First-principles data

Task: estimate the WC result for ordered Li2RhAl0.75Ga0.25 (space group P-43m).
Answer: electronic DOS in a window of about ±0.4 eV centered on the Fermi energy 0.306 states/eV per atom

Task: estimate the r2SCAN+SOC result for cubic perovskite BaNbO3 (space group Pm-3m).
Answer: electronic DOS in a window of about ±0.4 eV centered on the Fermi energy 0.289 states/eV per atom

Q: What does HSEsol give for a neutral Zn-on-Si antisite (site 2 of 3) in ZnRu6Si5 (space group C2/m) (24-atom simulation cell)?
A: The electronic DOS in a window of about ±0.4 eV centered on the Fermi energy is 0.273 states/eV per atom.

Task: estimate the hybrid DFT (HSE06) result for Si substituting for Ga (5-fold site) in Ga3PtSr (space group C2/c) (1 out of 18).
Answer: electronic DOS in a window of about ±0.4 eV centered on the Fermi energy 0.264 states/eV per atom

Task: estimate the hybrid DFT (HSE06) result for Zn substituting for Ag in AlCuAg2Sc4 (space group R-3m) (1 out of 8).
Answer: electronic DOS in a window of about ±0.4 eV centered on the Fermi energy 0.543 states/eV per atom

Q: What does DFT (PBEsol) give for Be substituting for Al in B2 AlRu (3.7% Be-doped)?
A: The electronic DOS in a window of about ±0.4 eV centered on the Fermi energy is 0.768 states/eV per atom.

Q: What does DFT (PBEsol) give for Fe3Cr5Mn3Si5 (space group R3m) (remark: doubtful)?
A: The electronic DOS in a window of about ±0.4 eV centered on the Fermi energy is 0.894 states/eV per atom, the near-E_F spin polarization is 43.26 %, the G_VRH is 72.66 GPa, the E_VRH is 194.6 GPa, the highest Γ-point phonon frequency of the simulation cell is 421.8 1/cm and the highest spin magnetic moment among all atomic sites is 2.063 μB.

Q: What does vdW-DF-cx+U+SOC give for EuIrPt (space group Imma)?
A: The electronic DOS in a window of about ±0.4 eV centered on the Fermi energy is 0.982 states/eV per atom, the highest spin magnetic moment among all atomic sites is 6.670 μB and the magnitude of the largest atomic orbital magnetic moment is 0.097 μB.

Q: What does DFT (PBEsol) give for Zn substituting for Bi in Bi2CuO4 (space group P4/ncc) (1 in 8) (remark: not the ground state; doubtful: the moment doesn't fit the electron count, so bands are partly filled on this k-mesh)?
A: The electronic DOS in a window of about ±0.4 eV centered on the Fermi energy is 0.234 states/eV per atom, the near-E_F spin polarization is 2.93 %, the net spin magnetization integrated over the cell is 1.269 μB and the highest spin magnetic moment among all atomic sites is 0.508 μB.

Task: estimate the DFT-LDA result for a neutral Se-on-vanadium antisite in VMoSe4 (space group Pmma) (24-atom simulation cell).
Answer: electronic DOS in a window of about ±0.4 eV centered on the Fermi energy 0.553 states/eV per atom and highest spin magnetic moment among all atomic sites 0.002 μB

Q: What does DFT (PBEsol) give for a neutral vacant Nb site in PdNbGe (space group P-62m) (27-atom simulation cell)?
A: The electronic DOS in a window of about ±0.4 eV centered on the Fermi energy is 0.636 states/eV per atom.

Q: What does vdW-DF-C09 give for a neutral Ru-on-Rh antisite in Rh4Ru (space group C2/m) (30-atom simulation cell)?
A: The electronic DOS in a window of about ±0.4 eV centered on the Fermi energy is 1.210 states/eV per atom.